DFT results

compound & symmetry & system & functional & remark & ε(0) \\
\hline
MgZnCuInS$_4$ & I$\bar{4}$, no. 82 & applied [001]–[110] shear of +6.75% & r²SCAN & doubtful & 8.8 \\
K2Mg2PAs & P4mm & - & GGA-PBEsol & - & 11.6 \\
KNa$_2$ZnH$_5$ & Immm, no. 71 & under biaxial strain of -1.5% in the (001) plane, other dimensions fixed & GGA-PBEsol & - & 13.5 \\
Na$_2$LiInBr$_2$Cl$_4$ & P1, no. 1 & - & GGA-PBEsol & - & 6.7 \\